amorphous InGaZnO4 of low density (5.24 g/cm³), O atom (bonded to 1 Ga and 2 Zn at 1.82 to 1.88 Å), defect-free, quenched sample 1 by LAK on r²SCAN geometries (remark: such values missed their lab check; a learned potential made the glass) => C_Q (e²qQ/h) of ¹⁷O 4.27 MHz